At the DFT-HSE06 level, LiSrBi in P6<sub>3</sub>/mmc, #194 shows an onset of strong absorption (10 per μm) of 2.136 eV, a reflectance at 589 nm of 34.95 %, a refractive index at 589 nm of 3.836, an extinction coefficient at 589 nm of 0.450, a refractive index at 193 nm of 1.077 and an extinction coefficient at 193 nm of 1.902. At the DFT-r2SCAN level, Li<sub>2</sub>SrPbBi<sub>2</sub> in P-3m1, #164 shows an onset of strong absorption (10 per μm) of 0.921 eV, a reflectance at 589 nm of 59.90 %, a refractive index at 589 nm of 4.250, an extinction coefficient at 589 nm of 3.851, a refractive index at 193 nm of 1.008 and an extinction coefficient at 193 nm of 1.817. At the DFT-r2SCAN level, SrMg2As2 in I4/mmm shows an onset of strong absorption (10 per μm) of 2.363 eV, a reflectance at 589 nm of 34.16 %, a refractive index at 589 nm of 3.808, an extinction coefficient at 589 nm of 0.138, a refractive index at 193 nm of 1.105 and an extinction coefficient at 193 nm of 2.156. According to mBJ, KBaSb in P4/nmm has an onset of strong absorption (10 per μm) of 2.342 eV, a reflectance at 589 nm of 25.66 %, a refractive index at 589 nm of 3.039, an extinction coefficient at 589 nm of 0.198, a refractive index at 193 nm of 0.772 and an extinction coefficient at 193 nm of 1.228. According to GW (G0W0@r2SCAN), RbIO3 in Pmn21 (on the lattice of CsIO3) has an onset of strong absorption (10 per μm) of 5.106 eV, a reflectance at 589 nm of 9.285 %, a refractive index at 589 nm of 1.877, an extinction coefficient at 589 nm of 0.000, a refractive index at 193 nm of 2.146 and an extinction coefficient at 193 nm of 0.806. According to DFT-r2SCAN, SnCdSe<sub>2</sub> in Pmmn, #59 has an onset of strong absorption (10 per μm) of 1.464 eV, a reflectance at 589 nm of 45.04 %, a refractive index at 589 nm of 3.960, a refractive index at 193 nm of 1.638 and an extinction coefficient at 193 nm of 2.007. At the DFT-r2SCAN level, Sr2HfS4 in I4/mmm shows an onset of strong absorption (10 per μm) of 2.479 eV, a reflectance at 589 nm of 24.49 %, a refractive index at 589 nm of 2.954, an extinction coefficient at 589 nm of 0.117, a refractive index at 193 nm of 2.139 and an extinction coefficient at 193 nm of 1.363. According to DFT-HSE06, BiCuO<sub>2</sub> in P6<sub>3</sub>/mmc, #194 has an onset of strong absorption (10 per μm) of 3.280 eV, a reflectance at 589 nm of 16.33 %, a refractive index at 589 nm of 2.356, an extinction coefficient at 589 nm of 0.000, a refractive index at 193 nm of 2.148 and an extinction coefficient at 193 nm of 1.384. At the PBEsol+D3(BJ) level, 1T-SnSe<sub>2</sub> in P-3m1, #164 shows an onset of strong absorption (10 per μm) of 1.280 eV, a reflectance at 589 nm of 49.11 %, a refractive index at 589 nm of 4.451, an extinction coefficient at 589 nm of 2.296, a refractive index at 193 nm of 1.252 and an extinction coefficient at 193 nm of 2.388. Measurements on it find a refractive index of 2.88 (at 589 nm, least principal value). According to DFT-PBEsol, K2RbOCl in P4/mbm, tetragonal has an onset of strong absorption (10 per μm) of 3.860 eV, a reflectance at 589 nm of 7.968 %, a refractive index at 589 nm of 1.771, an extinction coefficient at 589 nm of 0.136, a refractive index at 193 nm of 1.763 and an extinction coefficient at 193 nm of 0.413. At the TASK level, Ca<sub>2</sub>MgSe<sub>3</sub> in Immm, #71 shows an onset of strong absorption (10 per μm) of 4.824 eV, a reflectance at 589 nm of 13.58 %, a refractive index at 589 nm of 2.167, an extinction coefficient at 589 nm of 0.000, a refractive index at 193 nm of 2.647 and an extinction coefficient at 193 nm of 1.291. At the DFT-HSE06 level, RbLi2OCl in P4/mmm shows an onset of strong absorption (10 per μm) of 5.173 eV, a reflectance at 589 nm of 6.033 %, a refractive index at 589 nm of 1.651, an extinction coefficient at 589 nm of 0.000, a refractive index at 193 nm of 1.781 and an extinction coefficient at 193 nm of 0.426. According to DFT-HSE06, LuSeCl in F-43m, #216 has an onset of strong absorption (10 per μm) of 4.305 eV, a reflectance at 589 nm of 16.27 %, a refractive index at 589 nm of 2.352, an extinction coefficient at 589 nm of 0.000, a refractive index at 193 nm of 2.468 and an extinction coefficient at 193 nm of 2.146. According to M11, AlSb<sub>2</sub>O<sub>4</sub>Br in P4/mmm, #123 has an onset of strong absorption (10 per μm) of 8.212 eV, a reflectance at 589 nm of 10.42 %, a refractive index at 589 nm of 1.953, an extinction coefficient at 589 nm of 0.000, a refractive index at 193 nm of 2.231 and an extinction coefficient at 193 nm of 0.000. According to AM05, YSeCl in F-43m, #216 has an onset of strong absorption (10 per μm) of 3.033 eV, a reflectance at 589 nm of 22.44 %, a refractive index at 589 nm of 2.800, an extinction coefficient at 589 nm of 0.000, a refractive index at 193 nm of 1.914 and an extinction coefficient at 193 nm of 1.360. At the DFT-HSE06 level, Cl6 Na1 Rb2 Sc1 in No. 225 (using the Rb2NaAlCl6 cell parameters) shows an onset of strong absorption (10 per μm) of 5.939 eV, a reflectance at 589 nm of 6.882 %, a refractive index at 589 nm of 1.711, an extinction coefficient at 589 nm of 0.000, a refractive index at 193 nm of 1.954 and an extinction coefficient at 193 nm of 0.749. At the DFT-r2SCAN level, KYS2 in P-3m1 (on the lattice of KBiS2) shows an onset of strong absorption (10 per μm) of 3.687 eV, a reflectance at 589 nm of 15.44 %, a refractive index at 589 nm of 2.294, an extinction coefficient at 589 nm of 0.000, a refractive index at 193 nm of 2.325 and an extinction coefficient at 193 nm of 1.740. According to DFT-HSE06, CaSn2S3 in I4/mmm (remark: doubtful: the k-mesh, or the interpolation on it, may be too coarse) has an onset of strong absorption (10 per μm) of 1.119 eV. According to DSH, CaBiO<sub>2</sub>I in I4mm, #107 (lattice fixed to that of PbBiO<sub>2</sub>I) has an onset of strong absorption (10 per μm) of 3.959 eV, a reflectance at 589 nm of 14.20 %, a refractive index at 589 nm of 2.209, an extinction coefficient at 589 nm of 0.000, a refractive index at 193 nm of 2.590 and an extinction coefficient at 193 nm of 1.283. According to AM05, CsRbMgSe<sub>2</sub> in I-4m2, #119 has an onset of strong absorption (10 per μm) of 2.404 eV, a reflectance at 589 nm of 20.80 %, a refractive index at 589 nm of 2.652, an extinction coefficient at 589 nm of 0.241, a refractive index at 193 nm of 1.258 and an extinction coefficient at 193 nm of 1.238. At the evGW0@PBEsol level, Rb<sub>2</sub>NaIrO<sub>6</sub> in Fm-3m, #225 shows an onset of strong absorption (10 per μm) of 2.667 eV, a reflectance at 589 nm of 26.36 %, a refractive index at 589 nm of 3.109, an extinction coefficient at 589 nm of 0.059, a refractive index at 193 nm of 1.459 and an extinction coefficient at 193 nm of 0.001. According to DFT-PBEsol, SrSn2S3 in I4/mmm (remark: doubtful: the k-mesh, or the interpolation on it, may be too coarse) has an onset of strong absorption (10 per μm) of 1.101 eV. At the evGW0@r2SCAN level, SrMgAlNbO<sub>6</sub> in F-43m, #216 shows an onset of strong absorption (10 per μm) of 4.958 eV, a reflectance at 589 nm of 12.53 %, a refractive index at 589 nm of 2.096, an extinction coefficient at 589 nm of 0.000, a refractive index at 193 nm of 1.590 and an extinction coefficient at 193 nm of 1.295. According to TASK, ordered K<sub>0.5</sub>Na<sub>0.5</sub>RbSe in P4mm, #99 has an onset of strong absorption (10 per μm) of 4.990 eV, a reflectance at 589 nm of 6.779 %, a refractive index at 589 nm of 1.704, an extinction coefficient at 589 nm of 0.000, a refractive index at 193 nm of 2.079 and an extinction coefficient at 193 nm of 0.708. According to DFT-HSE06, RbNa<sub>2</sub>OCl in P4/mbm, #127 has an onset of strong absorption (10 per μm) of 4.845 eV, a reflectance at 589 nm of 5.962 %, a refractive index at 589 nm of 1.646, an extinction coefficient at 589 nm of 0.000, a refractive index at 193 nm of 1.722 and an extinction coefficient at 193 nm of 0.332. According to M11-L, Sr<sub>3</sub>La<sub>2</sub>O<sub>5</sub>Te in P4/mmm, #123 has an onset of strong absorption (10 per μm) of 3.535 eV, a reflectance at 589 nm of 16.11 %, a refractive index at 589 nm of 2.336, an extinction coefficient at 589 nm of 0.099, a refractive index at 193 nm of 1.784 and an extinction coefficient at 193 nm of 1.518. According to DFT (LDA), Rb2NaAlCl6 (rubidium sodium aluminum chloride) in Fm-3m, cubic has an onset of strong absorption (10 per μm) of 6.023 eV, a reflectance at 589 nm of 8.948 %, a refractive index at 589 nm of 1.854, an extinction coefficient at 589 nm of 0.000, a refractive index at 193 nm of 2.332 and an extinction coefficient at 193 nm of 0.180. According to DSH, CdBiO<sub>2</sub>I in I4mm, #107 has an onset of strong absorption (10 per μm) of 3.478 eV, a reflectance at 589 nm of 17.99 %, a refractive index at 589 nm of 2.473, an extinction coefficient at 589 nm of 0.000, a refractive index at 193 nm of 2.311 and an extinction coefficient at 193 nm of 1.313. At the SOGGA11-X level, BeTe in P4<sub>2</sub>/mnm, #136 shows an onset of strong absorption (10 per μm) of 5.898 eV, a reflectance at 589 nm of 16.48 %, a refractive index at 589 nm of 2.366, an extinction coefficient at 589 nm of 0.000, a refractive index at 193 nm of 4.293 and an extinction coefficient at 193 nm of 0.974. Measurements on BeTe (F-43m) find a refractive index of 2.65 (at 589 nm). At the MS0 level, SrAg<sub>2</sub>Se<sub>2</sub> in I4/mmm, #139 shows an onset of strong absorption (10 per μm) of 1.970 eV, a reflectance at 589 nm of 33.35 %, a refractive index at 589 nm of 3.590, an extinction coefficient at 589 nm of 0.691, a refractive index at 193 nm of 2.193 and an extinction coefficient at 193 nm of 1.947. At the MS0 level, PbAg<sub>2</sub>Se<sub>2</sub> in I4/mmm, #139 shows an onset of strong absorption (10 per μm) of 1.008 eV, a reflectance at 589 nm of 43.07 %, a refractive index at 589 nm of 3.688, an extinction coefficient at 589 nm of 1.983, a refractive index at 193 nm of 1.743 and an extinction coefficient at 193 nm of 1.727.